Simulation summary

[DFT (PBEsol)] Ca4InPd (C2/c), (0 0 1) slab, slab thickness = 5.6 Å: theoretical bandgap = 0.00 eV
[r2SCAN meta-GGA] Ga2SnSr5 (Fmmm), neutral tin-site vacancy (VSn), pure-element reservoirs, 32-atom supercell: E_form = 2.65 eV